Simulation summary

Rb2CuCl2Br2 [Cmce], (100) surface, 8.1 Å film by LDA+U (remark: doubtful: it includes the strain energy of another functional's geometry) → surface formation energy 0.11 J m⁻²
rhombohedral Hg-Sn-Bi compound HgSnBi2 [R-3m], (11-20) face, film thickness 6.6 Å by GGA-PBEsol → surface formation energy 0.45 J m⁻²
VMo [Pmmn], (010) surface, 13.0 Å film by r²SCAN+SOC (remark: doubtful: it includes the strain energy of another functional's geometry) → surface formation energy 2.91 J m⁻²
orthorhombic strontium magnesium zinc fluoride (SrMgZn2F8) [Cmmm], (0 1 0) face, film thickness 10.6 Å by GGA-PBEsol → surface formation energy 0.41 J m⁻²
monoclinic V-W-Cr compound V3WCr [C2/m], (1 1 0) face, film thickness 8.7 Å by HSE (remark: doubtful: it includes the strain energy of another functional's geometry) → surface formation energy 3.20 J m⁻²
K2Na2HgAs2 [R-3m], (11-20) surface, 5.3 Å film by r²SCAN → surface formation energy 0.25 J m⁻²
orthorhombic Sc-Ru-In compound Sc2Ru3In [Cmmm], (1 0 0) face, film thickness 8.8 Å by r²SCAN → surface formation energy 1.99 J m⁻²
tetragonal Ag-Cu compound Ag3Cu4 [I4/mmm], (1 0 0) face, film thickness 7.1 Å by GGA-PBEsol → surface formation energy 1.48 J m⁻²
tetragonal Br2HK [I4/mcm], (1 0 0) face, film thickness 3.6 Å by HISS+SOC (remark: doubtful: it includes the strain energy of another functional's geometry) → surface formation energy 0.12 J m⁻²
tetragonal BaFMnP [P4/nmm], (1 0 0) face, film thickness 5.9 Å by r²SCAN → surface formation energy 0.84 J m⁻²
orthorhombic ordered ZrIn0.5Al0.5 [Pmmm], (1 1 0) face, film thickness 7.5 Å by PET-OMat-S (machine-learned potential) → surface formation energy 1.24 J m⁻²
trigonal At3CsK2 [P-3m1], (10-10) face, film thickness 9.0 Å by r²SCAN → surface formation energy 0.25 J m⁻²